Computed values

Sc4CoPd2Zn in R-3m
functional: r²SCAN+rVV10
formation energy from the elements: -0.6 eV/atom

PbSn$_{5}$S$_{6}$ in C2/m, no. 12
functional: mBEEF
formation energy from the elements: -0.4 eV/atom